Formula  Space group  System  Functional  Result
SrBe2(PO4)2  #147  gap: HSE06  the Bethe-Salpeter equation (on r²SCAN's bands, from HSE06's gap)  first bright exciton energy (based on the HSE06 gap) 6.90 eV
BeB2  #216  -  AFQMC on cohesion (against r²SCAN+rVV10)  AFQMC correction to the cohesive energy -0.36 eV per atom
Hf2CCl2  #164  -  the learned potential PET-MAD, at its own relaxed structure and not DFT's  MLIP equilibrium volume V0 18.15 Å3/atom; MLIP formation energy of the MLIP-relaxed structure -1.713 eV per atom; energy relative to competing phases after MLIP-only relaxation -116 meV per atom
Rb4Mn3F11  #99  -  r²SCAN+U  V/N 17 Å3/atom
TiTaH  #3  -  r2SCAN  largest site-resolved magnetic moment 0.22 Bohr magnetons; magnetisation μ0M 0.13 T; absolute DOS spin polarization at EF 5 %; magnetic energy difference ΔE = E_other − EFM (lowest-energy other order) 1 meV per magnetic atom
Cs3TlSn4  #160  -  PBE  V/N 53 Å3/atom
MnZn2As2  #164  -  PBE  heat of formation 0.0 eV per atom
CaBeB  P63/mmc  -  r2SCAN  ρ 2.23 g/cm3; energy relative to the most stable decomposition products 424 meV per atom; atomization energy per atom 3.83 eV per atom; density of states at the Fermi energy 0.59 per eV per atom
CuVS3  Pnma  -  r2SCAN  net spin moment 0.0 Bohr magnetons per atom
Rb4O15  #1  -  r2SCAN  heat of formation -0.5 eV per atom
VCr2Ge  #131  -  r2SCAN  net spin moment 0.0 Bohr magnetons per atom
TlCrMo2O8  #62  -  r²SCAN+U  ρ 5.14 g/cm3; energy relative to the most stable decomposition products -11 meV per atom